Calculated properties

Migration of the Pd interstitial in c-Si (path: the lowest for long-range travel, charge 0) was studied in HSE06 hybrid DFT, where its migration barrier equals 0.15 eV.

Within GGA-PBEsol, the Hf adatom on (101)-oriented D022 Al3Hf with an outermost layer of Al (lowest-energy termination, no surface reconstruction) (remark: the same calculation in r2SCAN missed its lab check on pure metals' adatoms; its lowest form is Hf on Al's site plus Al adatom) is found to have an E_m (∥ [010]) of 0.90 eV, a diffusion activation energy Q = E_f + E_m along [010], stoichiometric crystal at 300 °C of 2.42 eV and an energy barrier for migration parallel to [010] from the lowest metastable minimum on the path of 0.33 eV.